LAK on r²SCAN geometries predicts that an O atom (bonded to 3 Ga; 3.95 Å from the defect) at interstitial H (charge -1; as a hydroxyl; nearest metals Zn at 2.4 Å, Ga at 2.5 Å, In at 2.6 Å, Zn at 2.7 Å and Zn at 2.7 Å) in a-InGaZnO (In:Ga:Zn = 1:4:1) (remark: such values missed their lab check; a learned potential made the glass; it may ionize in a larger cell; metals trap two of the electrons, and in HSE06 such forms are almost never as stable as charge +1) has a ¹⁷O quadrupolar coupling constant C_Q of 4.02 MHz.